At the r²SCAN level, Cd<sub>4</sub>Mg<sub>2</sub>Se<sub>5</sub>Te (space group No. 8) shows an average volume per atom of 29.1 Å3/atom.
At the vdW-DF3-opt2 level, MgTi<sub>2</sub>Ir<sub>3</sub> (space group No. 123) shows an average volume per atom of 15.0 Å3/atom.
According to HSE06, Sr2CuSn3 (space group Cm) has a N(E) within ~0.2 eV of E<sub>F</sub> of 0.390 states/eV per atom, an isotropic shear modulus μ (Hill approximation) of 14.90 GPa, a Hill-averaged Young's modulus of 39.78 GPa, a ν (Hill average) of 0.335, a longitudinal wave speed c<sub>L</sub> in a polycrystal of 3.187 km s⁻¹ and a polycrystalline shear wave velocity of 1.587 km s⁻¹.
At the TPSS level, CuGeSb (space group No. 198) (remark: doubtful) shows a N(E) within ~0.4 eV of E<sub>F</sub> of 0.438 states/eV per atom.
At the GW (G0W0@HSE06) level, LiN<sub>3</sub> (space group No. 166) shows a calculated lowest direct bandgap of 7.909 eV.
At the WC level, Sb2SeSTe (space group Cc) (remark: doubtful: it includes the strain energy of another functional's geometry) shows a formation energy from the elements of -0.09 eV atom⁻¹.
According to PBEsol, LaAuZnSb<sub>2</sub> (space group No. 156) has a formation energy from the elements of -0.57 eV atom⁻¹.
At the optB88-vdW level, Zn5Se2Te3 (space group R3m) shows an average volume per atom of 26.9 Å3/atom.
According to PBEsol, YBi<sub>3</sub>O<sub>4</sub>Se<sub>2</sub> (space group No. 38) (+1% biaxial strain in the (001) plane, other dimensions held) has a wavenumber of the lowest-lying optical phonon at the Brillouin zone centre (negative if imaginary) of 50.16 cm^-1, an average ε<sub>∞</sub> of 10.65 and an orientationally averaged refractive index in the long-wavelength limit of 3.263.
At the r²SCAN level, fcc Ru shows a N(E) within ~0.2 eV of E<sub>F</sub> of 1.025 states/eV per atom, an average electron speed at the Fermi level of 7.162 10⁵ m/s, an isotropic shear modulus μ (Hill approximation) of 193.0 GPa, a Hill-averaged Young's modulus of 485.4 GPa, an energy with respect to the hexagonal close-packed structure of 121.1 meV/atom and a ν (Hill average) of 0.258. As measured, Ru (P63/mmc) has a shear modulus of 172.6 GPa and a Young's modulus of 422 GPa (annealed). As measured, Ru (hcp, P63/mmc) has a Poisson's ratio of 0.25.
According to PET-MAD-S 1.6 (machine-learned potential), ordered In<sub>0.5</sub>Ga<sub>0.25</sub>Al<sub>0.25</sub>P (space group No. 156) (at 6 GPa) has a wavenumber of the lowest-lying optical phonon at the Brillouin zone centre (negative if imaginary) of 42.93 cm^-1.
According to LDA (VWN), ZrSeS (space group No. 10) has a calculated lowest direct bandgap of 0.568 eV.
At the PBEsol+D3(BJ) level, La2Al3Si (space group Pmm2) shows an average volume per atom of 22.6 Å3/atom.
At the evGW0@r2SCAN level, ordered Ga<sub>0.2</sub>Al<sub>0.8</sub>N (space group No. 87) shows a calculated electronic band gap of 5.23 eV.
At the LDA level, Hf2TiC3 (space group I4/mmm) (remark: doubtful: it includes the strain energy of another functional's geometry) shows a formation energy from the elements of -0.97 eV atom⁻¹.
At the Stillinger-Weber (force field) level, Cd<sub>6</sub>S<sub>5</sub>Se (space group No. 160) shows an isotropic shear modulus μ (Hill approximation) of 39.60 GPa, a Hill-averaged Young's modulus of 97.31 GPa, an elastic constant C<sub>11</sub> of 114.7 GPa, an elastic constant C<sub>12</sub> of 34.43 GPa, an elastic constant C<sub>13</sub> of 30.10 GPa and an elastic constant C<sub>33</sub> of 119.1 GPa.
At the PET-MAD-S 1.6 (machine-learned potential) level, BAl6Sb3As4 (space group C2/m) shows an average volume per atom of 19.8 Å3/atom.
According to r²SCAN, Na<sub>2</sub>Fe<sub>2</sub>OTe<sub>2</sub> (space group No. 139) (on the lattice of Na2Fe2OSe2) has a wavenumber of the lowest-lying optical phonon at the Brillouin zone centre (negative if imaginary) of 85.50 cm^-1.
At the GW (G0W0@r2SCAN) level, ordered TiPtGe<sub>0.5</sub>Si<sub>0.5</sub> (space group No. 160) (-0.75% uniaxial strain along [0001]) shows a calculated lowest direct bandgap of 1.801 eV.
According to PET-OMAD-S (machine-learned potential), BeCdSn2Sb4 (space group I-4) has a formation energy from the elements of 0.03 eV atom⁻¹.
At the HSE06 level, Ru<sub>3</sub>As<sub>7</sub>P<sub>5</sub> (space group No. 1) shows an ω<sub>max</sub>(Γ) of the simulation cell of 445.3 cm^-1 and a formation energy referenced to the P-1 phases of RuP<sub>4</sub> and RuAs<sub>4</sub> of 33.57 meV/atom.
At the HSE06+D3(BJ) level, Bi<sub>2</sub>SSeCl<sub>2</sub> (space group No. 8) shows an average volume per atom of 27.6 Å3/atom.
At the r²SCAN level, B<sub>4</sub>PAsSb<sub>2</sub> (space group No. 25) (remark: without LO-TO splitting) shows a top zone-centre optical mode of 706 cm^-1.
According to PBEsol, ordered Mg<sub>0.25</sub>Hg<sub>0.25</sub>Zn<sub>0.5</sub>S (space group No. 160) (+2.4% biaxial strain in the (0001) plane) has an average volume per atom of 22.1 Å3/atom.
At the vdW-DF2 level, Cu<sub>3</sub>Al<sub>5</sub> (space group No. 10) shows a N(E) within ~0.2 eV of E<sub>F</sub> of 0.302 states/eV per atom.
According to LDA (VWN), Hf<sub>4</sub>ZnGaC<sub>2</sub> (space group No. 187) has a N(E) within ~0.2 eV of E<sub>F</sub> of 0.528 states/eV per atom.
According to QSGW, LaPtBiO<sub>6</sub> (space group No. 149) has a calculated electronic band gap of 3.42 eV.
At the HSE06 level, Ta3Mo5 (space group P4mm) shows a calculated electronic band gap of 0.00 eV.
At the r²SCAN level, zinc-blende ZnSe (space group F-43m) (+1% biaxial strain in the (110) plane) shows a strain energy of 1.627 meV/atom and a mean in-plane stress (negative in compression) of 1.215 GPa.
According to r²SCAN, 2H delafossite CuAlO<sub>2</sub> (+2% biaxial strain in the (11-20) plane) has a strain energy of 11.52 meV/atom and a mean in-plane stress (negative in compression) of 9.318 GPa.
At the r2SCAN+rVV10 level, Zr2NiPb (space group P21/m) shows a formation energy from the elements of -0.33 eV atom⁻¹.
According to PBEsol, Ge2 Mo1 Si2 Ta1 (space group No. 38) has a N(E) within ~0.2 eV of E<sub>F</sub> of 0.282 states/eV per atom, an isotropic shear modulus μ (Hill approximation) of 151.0 GPa, a Hill-averaged Young's modulus of 356.9 GPa, a ν (Hill average) of 0.182, a longitudinal wave speed c<sub>L</sub> in a polycrystal of 6.543 km s⁻¹ and a polycrystalline shear wave velocity of 4.080 km s⁻¹.